Simulation summary

a free-standing (111) film of 6 cation layers cut from polar orthorhombic (Pca21) Hf0.5Zr0.5O2, polar axis c, Hf and Zr in alternate planes, with 1 × (OH⁻ added on the positive face and H⁺ added on the negative face), doped with 2 La for Hf and 1 O vacancy per 45 Å² cell, dopants in the outermost cation layer at the polarization's positive face by r²SCAN+rVV10 (remark: not checked against measurements) -> solution energy (taking up hexagonal La2O3 and giving off monoclinic HfO2) -1.055 eV per La
Pca2_1 HfO2 (111) slab in vacuum (6 cation layers), polar c axis, 1 OH⁻ and 1 H⁺ on the positive and negative faces respectively, doping 2 La_Hf and 1 O vacancy per 45 Å², dopants at the positive-face surface cation layer by one-shot HSE06 on r²SCAN+rVV10 orbitals and geometries (remark: not checked against measurements) -> solution energy (taking up hexagonal La2O3 and giving off monoclinic HfO2) -1.118 eV per La